EAM (force field) run on CoNi₅Al in I4mm (remark: doubtful: it relaxed to a cell whose proportions differ from the given one's by over 8%) finished: bulk modulus B_0 = 117 GPa
WC run on Cs₂TaBr₆ in Fm3̄m finished: bulk modulus B_0 = 13 GPa
r2SCAN meta-GGA run on Pt5Mn in P4/mmm (remark: not the ground state) finished: bulk modulus B_0 = 234 GPa
r2SCAN meta-GGA run on TiIrGe in P6̄m2 finished: bulk modulus B_0 = 209 GPa
PET-OMat-S (machine-learned potential) run on ScGa₃C₃ in P6₃/mmc finished: bulk modulus B_0 = 143 GPa
GAM run on RaO in P6₃mc finished: bulk modulus B_0 = 42 GPa
SevenNet-0 (machine-learned potential) run on Nb₂Co₈NiTa in P3m1 finished: bulk modulus B_0 = 217 GPa
r2SCAN meta-GGA run on RbK4CuBi2 in R-3m finished: bulk modulus B_0 = 16 GPa
MACE-MPA-0 (machine-learned potential) run on Ru₈Ag in I4/mmm finished: bulk modulus B_0 = 236 GPa
EAM (force field) run on CoPd₅ in Cmmm finished: bulk modulus B_0 = 203 GPa
PET-OMat-S (machine-learned potential) run on RhPd₅ in Cmmm finished: bulk modulus B_0 = 163 GPa
PET-OMat-S+D3(BJ) (machine-learned potential) run on In4Al2SbAs5 in P3m1 finished: bulk modulus B_0 = 55 GPa
GGA-PBEsol run on MoSe₂ in Pa3̄ finished: bulk modulus B_0 = 108 GPa [expt.: MoSe2 (P63/mmc): bulk modulus 45.7 GPa]
PET-OMat-S (machine-learned potential) run on Sc2N in P63mc finished: bulk modulus B_0 = 92 GPa
GGA-PBEsol run on Ta₂MnAu₉ in P4/mmm finished: bulk modulus B_0 = 173 GPa
DFT-LDA run on Pt₂ZnGa₂ in P3̄m1 finished: bulk modulus B_0 = 167 GPa
PET-MAD-S 1.6 (machine-learned potential) run on ordered ZnSiAs₀.₅PSb₀.₅ in P1 finished: bulk modulus B_0 = 71 GPa
SevenNet-l3i5 (machine-learned potential) run on AgNi₃Au₃In₃ in P3m1 finished: bulk modulus B_0 = 98 GPa
r2SCAN meta-GGA run on MgScRhPt in F-43m finished: bulk modulus B_0 = 143 GPa
rev-vdW-DF2 run on FeO4 in I-42m finished: bulk modulus B_0 = 13 GPa
GGA-PBEsol run on Ca₃Cd₂As₄ in C2/m finished: bulk modulus B_0 = 50 GPa
GGA-PBEsol run on Nb in Cccm finished: bulk modulus B_0 = 177 GPa [expt.: Nb (Im-3m): bulk modulus 163.78 GPa (298 K)]
HSE06 hybrid DFT run on SrMnTeO6 in P312 finished: bulk modulus B_0 = 110 GPa
HSE06 hybrid DFT run on RuPd₃Pt₂Si₃ in Amm2 finished: bulk modulus B_0 = 209 GPa